DFT results

rMS-RPBEl gives Li<sub>3</sub>PSe<sub>4</sub> (Pmn2<sub>1</sub>) (-1.6% biaxial strain in the (010) plane) a theoretical smallest direct gap of 2.462 eV.

r2SCAN gives N<sub>3</sub>PZn<sub>2</sub> (Cmce) a hole mass (harmonic mean over directions) of 1.188 m_e and a median energy of the optical transitions of 7.886 eV.